{"compound": "amorphous Al2O3 film surface with an areal OH density of 7.2/nm²", "system": "MoF6 adsorbed on a full inhibitor layer of butylphosphonic acid (bound by BuPO3H2 + OH* → PC4H10O3* + H2O; 5.4 per nm²), 1.11 nm² slab cell, gas phase at 10 Pa", "method": "transition-state theory on HSE06-D3(BJ)//r2SCAN+rVV10", "remark": "not checked against measurements; one patch of a glass that a learned potential made; the reference layer relaxed to a lower form; the slab has a lower form; with estimated vibrations", "log10 of the equilibrium fractional coverage by the intact molecule, ignoring reactions (400 °C)": -9.5}
{"compound": "AlN(0001) surface terminated by NH2 on three quarters of the top Al and by NH3 on the remaining quarter", "system": "reaction N-H* + Hf(OtBu)4 → N-Hf(OtBu)3* + tBuOH (Hf(OtBu)4 = tetrakis(tert-butoxo)hafnium), supercell area of 1.00 nm²", "method": "optB88-vdW//r2SCAN+rVV10", "remark": "r2SCAN+rVV10 missed its lab check on barriers; crowded by its periodic images; the polar slab has an unscreened field", "activation barrier (from the adsorbed state) [eV]": 1.16, "transition-state energy (relative to the separated reactants) [eV]": -0.32}
{"compound": "Sr-Ge co-doped wurtzite GaN with 16.7% Sr and 16.7% Ge on the cation sites", "system": "stress-free, Ga32Sr8Ge8N48 SQS supercell, one configuration", "method": "r2SCAN+rVV10", "effective coordination number of Ga": 3.8, "mean bond length of Ga [Å]": 1.955, "effective coordination number of Sr": 4.2, "mean bond length of Sr [Å]": 2.410, "effective coordination number of Ge": 3.8, "mean bond length of Ge [Å]": 1.884}
{"compound": "the aqueous cleavage of the Sn-O bond of Sn(OH)3-OSn(OH)2CH3 (a cluster model of a tin-oxo resist) by HF2⁻", "system": "3 further explicit waters, etchant at 1 mol/L, a path on which the metal first binds the new group", "method": "ωB97M-V/SMD//B3LYP-D4", "remark": "this method missed its lab check; the change with temperature is unreliable; another path, with a much lower barrier, may be taken instead; the metal has fewer neighbors than in many solids, so may react far more easily than its film; the metal may hold too few waters; ωB97M-V's barriers on metals are below measured ones; forms with a further bridge, which can be much lower, were left out", "Gibbs energy barrier at 80 °C (largest rise from the reactants or any minimum reached first) [kJ/mol]": 36.3, "log10 of the Eyring rate per bond in s⁻¹ (80 °C, 1 mol/L of etchant)": 7.5}
{"compound": "polar orthorhombic zirconium oxide", "system": "point defect Pd_Zr", "method": "HSE06", "remark": "less sure for a partly filled d or f shell; the host's gap may be too narrow", "transition level above valence band (-3/-4) [eV]": 4.20, "transition level below conduction band (-3/-4) [eV]": 1.33}
{"compound": "Mo/o-Hf0.5Zr0.5O2/Mo stack in short circuit ((001)-oriented Pca2_1 film, (110)-oriented metal)", "system": "8 cation layers, chemically ordered alloy, body-centered cubic Mo strained into lattice match with the film, sharp-interface monodomain model, P relative to Fm-3m fluorite, top-interface H excess of 1/2 per terminating cation, polarized from bottom to top", "method": "PBEsol with a finer k-mesh on r2SCAN+rVV10 geometries", "remark": "not checked against measurements; includes any change in the interface's reconstruction", "energy change from the stoichiometric interface (relative to H2 at 0 K, uncorrected) [eV per H added]": -0.77}
{"compound": "diamond cubic Si", "space_group": "Fd-3m", "system": "N on Si's site next to interstitial C, in its lowest form at each charge", "method": "HSE06", "relaxation volume (charge +1, Fermi level at the valence band top) [Å³]": -18.6, "relaxation volume (charge +1, Fermi level at the conduction band bottom) [Å³]": -21.5, "slope of the formation energy with tensile biaxial strain in the (001) plane (charge +1, Fermi level at the valence band top, minimum over orientations) [meV/%]": 51, "slope of the formation energy with tensile biaxial strain in the (001) plane (charge +1, Fermi level at the valence band top, maximum over orientations) [meV/%]": 329, "slope of the formation energy with tensile strain under uniaxial stress along [110] (charge +1, Fermi level at the valence band top, minimum over orientations) [meV/%]": 11, "slope of the formation energy with tensile strain under uniaxial stress along [110] (charge +1, Fermi level at the valence band top, maximum over orientations) [meV/%]": 223}
{"compound": "gas-phase dissociation ReMe3 → ReMe2 + CH3", "method": "r2SCAN-D4//ωB97X-D3(BJ)", "remark": "not checked against measurements", "bond dissociation energy at 0 K [eV]": 2.79}